formula & symmetry & case & theory & result \\
\hline
Ti4CuGaN2 & P-6m2 & - & optPBE-vdW & N(E) within ~0.2 eV of E$_F$ 0.624 states/eV per atom \\
Pb5C2Ge3 & Cm & - & DFT (PBEsol) & N(E) within ~0.2 eV of E$_F$ 0.163 states/eV per atom \\
SrMg6Al2 & P4/mmm & - & PBEsol+D3(BJ) & N(E) within ~0.2 eV of E$_F$ 0.399 states/eV per atom \\
LiCuH (lithium copper hydride) & P4/mmm, tetragonal & cell parameters taken from LiPdH & HSE06 hybrid DFT & N(E) within ~0.2 eV of E$_F$ 0.200 states/eV per atom; average electron speed at the Fermi level 9.625 10⁵ m/s \\